Calculations on CuZn2GaS4 (space group I-42m) (+1% uniaxial strain along [001]) with PBE+rVV10L yield an orientationally averaged effective hole mass (harmonic average) of 0.429 m₀.
Calculations on Li4AgF5 (space group C2/m) with DFT-PBE (remark: doubtful) yield an orientationally averaged effective hole mass (harmonic average) of 8.617 m₀.
With DFT (LDA), we obtain for Sc2GeSiO7 (space group Cm) (remark: doubtful) an orientationally averaged effective hole mass (harmonic average) of 2.961 m₀.
Calculations on Mg2AsBr (space group R-3m) with DFT-PBE (remark: doubtful) yield an orientationally averaged effective hole mass (harmonic average) of 0.254 m₀.
Calculations on berlinite (aluminum phosphate) with DFT-PBEsol (remark: doubtful) yield an orientationally averaged effective hole mass (harmonic average) of 3.735 m₀.
Calculations on ordered Sn0.25Si0.75O2 (space group C2) with DFT-PBEsol (remark: doubtful) yield an orientationally averaged effective hole mass (harmonic average) of 3.972 m₀.
Calculations on a two-dimensional structure of In4TeSeS2 (+2% uniaxial strain in its plane, at right angles to a shortest lattice vector) with DFT (r2SCAN) yield an orientationally averaged effective hole mass (harmonic average) of 0.287 m₀, an E(ε) − E(0) of 2.220 meV/atom and a uniaxial membrane stress (negative in compression) of 1.026 N/m.
Calculations on ordered Hf0.75Zr0.25O2 (space group Pmm2) with DFT-PBEsol (remark: doubtful) yield an orientationally averaged effective hole mass (harmonic average) of 1.250 m₀.
With PBE+D3(BJ), we obtain for AuBiO2 (space group P3m1) (remark: doubtful) an orientationally averaged effective hole mass (harmonic average) of 1.212 m₀.
With PW91, we obtain for Ba2HfPbO6 (space group P4/mmm) an orientationally averaged effective hole mass (harmonic average) of 1.838 m₀.
With optB88-vdW, we obtain for CaHfTa2O8 (space group P2) (-1.6% uniaxial strain along [001]) (remark: doubtful) an orientationally averaged effective hole mass (harmonic average) of 2.946 m₀.
With PBE+D3(BJ), we obtain for Sn3SSe5 (space group P3m1) an orientationally averaged effective hole mass (harmonic average) of 0.581 m₀.
Calculations on LaBiAl2O6 (space group R32) (+1.5% biaxial strain in the (0001) plane, other dimensions held) with DFT-PBE yield an orientationally averaged effective hole mass (harmonic average) of 1.831 m₀, an E(ε) − E(0) of 6.380 meV/atom and an avg. in-plane stress (+ = tension) of 6.362 GPa.
With revTPSS, we obtain for silver tantalate (space group R-3c) (-1.5% uniaxial strain along [0001]) an orientationally averaged effective hole mass (harmonic average) of 1.967 m₀, an E(ε) − E(0) of 1.491 meV/atom and a uniaxial stress (tension positive) of -2.385 GPa.
With DFT (r2SCAN), we obtain for Zn4SSe2Te (space group P3m1) (+1.6% biaxial strain in the (0001) plane) an orientationally averaged effective hole mass (harmonic average) of 0.322 m₀, an E(ε) − E(0) of 4.478 meV/atom and an avg. in-plane stress (+ = tension) of 1.931 GPa.
With mBJ, we obtain for Ge2BiSbS5 (space group Cm) an orientationally averaged effective hole mass (harmonic average) of 0.204 m₀.
With mBJ, we obtain for YScGaN3 (space group P3m1) an orientationally averaged effective hole mass (harmonic average) of 0.821 m₀.
Calculations on CaFCl (space group P4/nmm) (+1.5% biaxial strain in the (001) plane) with r2SCAN+D3(BJ) (remark: doubtful) yield an orientationally averaged effective hole mass (harmonic average) of 1.627 m₀.
With DFT-PBEsol, we obtain for LaYGa2O6 (space group R32) (remark: doubtful) an orientationally averaged effective hole mass (harmonic average) of 1.678 m₀.
Calculations on TiSi3O8 (space group P3) with DFT (r2SCAN) (remark: doubtful) yield an orientationally averaged effective hole mass (harmonic average) of 2.130 m₀.
With PBEsol+D3, we obtain for ordered Ga0.5Al0.5P (space group Cm) an orientationally averaged effective hole mass (harmonic average) of 0.342 m₀.
With DFT-PBE, we obtain for GaB4P5 (space group Cm) (remark: doubtful) an orientationally averaged effective hole mass (harmonic average) of 0.318 m₀.
With GFN1-xTB (tight binding), we obtain for W4SeS7 (space group Cm) (-1% biaxial strain in the (100) plane) (remark: doubtful: it relaxed to a cell whose proportions differ from the given one's by over 8%) an orientationally averaged effective hole mass (harmonic average) of 0.725 m₀, an E(ε) − E(0) of 2.627 meV/atom and an avg. in-plane stress (+ = tension) of -2.459 GPa.
With DFT-PBE, we obtain for Cs3Cl2Br (space group Immm) (-1.2% uniaxial strain along [100]) (remark: doubtful) an orientationally averaged effective hole mass (harmonic average) of 1.958 m₀.
Calculations on LiBaBiTeO6 (space group F-43m) with DFT (r2SCAN) (remark: doubtful) yield an orientationally averaged effective hole mass (harmonic average) of 1.406 m₀.
With revPBE, we obtain for Zr3Si3N8 (space group R3) an orientationally averaged effective hole mass (harmonic average) of 1.990 m₀.
Calculations on LuInTa2O8 (space group P2) with DFT (r2SCAN) (remark: doubtful) yield an orientationally averaged effective hole mass (harmonic average) of 1.577 m₀.
With GLLB-SC, we obtain for Li2O (space group Fm-3m) (at 3 GPa) an orientationally averaged effective hole mass (harmonic average) of 1.663 m₀.
With DFT-PBE, we obtain for Ta2O5 (space group Pmmn) (-2.25% uniaxial strain along [010]) an orientationally averaged effective hole mass (harmonic average) of 2.388 m₀, an E(ε) − E(0) of 5.272 meV/atom and a uniaxial stress (tension positive) of -5.284 GPa.
Calculations on Sr2HfPbO6 (space group Fm-3m) with DFT-PBEsol yield an orientationally averaged effective hole mass (harmonic average) of 1.229 m₀.
With DFT-PBE, we obtain for ZrTi2GeO8 (space group P2) (+3% uniaxial strain along [010]) (remark: doubtful) an orientationally averaged effective hole mass (harmonic average) of 3.360 m₀.
Calculations on ordered Mg0.5Zn0.5O (space group R3m) with DFT-PBEsol (remark: doubtful) yield an orientationally averaged effective hole mass (harmonic average) of 0.703 m₀.